Calculations on Ce$_{2}$N$_{2}$Te (I4/mmm, #139) with DFT (r2SCAN) yield a density of 7.08 g/cm3, an E$_{compound}$ − E$_{competing}$ phases of -149 meV atom⁻¹ and an atomisation energy per atom of 5.75 eV atom⁻¹.
Calculations on Ag$_{2}$BaSiSe$_{4}$ (I222, #23) with r²SCAN, averaged at 300 K yield an average hole effective mass of 0.39 m₀.
With hybrid DFT (HSE06), we obtain for antimony(III) oxychloride (SbOCl) (P2$_{1}$/c, #14) a calculated energy gap of 3.61 eV.
With hybrid DFT (HSE06), we obtain for Li2CaTi2N4 (I41/acd) a calculated direct band gap of 3.49 eV.